First-principles data

Formula, Case, Functional, Remark, Result
clean (100)-oriented TiN surface, "MoCl5 adsorbed on a full inhibitor layer of acetylacetone (enol) (bound by Hacac → C5H7O2* + ½ H2; 3.4 per nm²), 1.78 nm² cell", r2SCAN+rVV10, "the adsorbed precursor is ionized, so this holds only at about one per cell", shortest distance from the molecule's Cl to an inhibitor's H 2.60 Å; height of the precursor's Mo above the undisturbed layer's top heavy atom 3.1 Å; net Bader charge of the adsorbed molecule -0.91 e
clean W(110) surface, "WCl5 adsorbed on a full inhibitor layer of bis(dimethylamino)dimethylsilane (bound by SiMe2(NMe2)2 → SiC4H12N* + C2H6N*; 1.3 per nm²), 1.48 nm² cell", r2SCAN+rVV10, "it binds more strongly between the inhibitors; the adsorbed precursor is ionized, so this holds only at about one per cell", shortest distance from the molecule's Cl to an inhibitor's H 2.61 Å; height of the precursor's W above the undisturbed layer's top heavy atom 2.6 Å; net Bader charge of the adsorbed molecule -0.72 e
clean Mo(110) surface, "MoOCl4 adsorbed on a full inhibitor layer of ethanol (bound by EtOH → C2H5O* + ½ H2; 5.9 per nm²), less one molecule per cell,, 1.54 nm² cell", r2SCAN+rVV10, "the adsorbed precursor is ionized, so this holds only at about one per cell; the reference layer relaxed to a lower form", shortest distance from the molecule's Cl to an inhibitor's H 2.76 Å; height of the precursor's Mo above the undisturbed layer's top heavy atom 1.3 Å; net Bader charge of the adsorbed molecule -0.93 e
a-Al₂O₃ (7.2 OH/nm²), "MoCl5 adsorbed on a full inhibitor layer of aniline (bound by aniline + OH* → C6H6N* + H2O; 4.5 per nm²), less one molecule per cell,, 1.11 nm² cell", r2SCAN+rVV10, "one patch of a glass that a learned potential made; the adsorbed precursor has a lower state, perhaps behind a barrier; the slab has a lower form", shortest distance from the molecule's Cl to an inhibitor's H 2.58 Å; height of the precursor's Mo above the undisturbed layer's top heavy atom 1.9 Å; net Bader charge of the adsorbed molecule -0.39 e